* LaHfAu2Ga2 [P-6m2], (11-20) surface, 8.9 Å film: HSE06 computed energy gap 0.0 eV